r2SCAN+rVV10//rev-vdW-DF2 predicts that the reaction ScCp2Cl(g) + 19/4 [AlH(CH3)2]2(g) → Al3Sc(s) + 2 AlCp(g) + 7/2 Al(CH3)3(g) + AlCl(g) + 1/2 H2(g) + 17/2 CH4(g) (remark: this method missed its lab check, putting depositions too far uphill) has a ZPE-uncorrected reaction energy (electronic energies only) of 2.76 eV, a thermodynamic driving force as ΔG of reaction at 200 °C, each gas at 1 bar of -2.72 eV, a thermodynamic driving force as ΔG of reaction at 300 °C, each gas at 1 bar of -3.89 eV and a thermodynamic driving force as ΔG of reaction at 400 °C, each gas at 1 bar of -5.04 eV.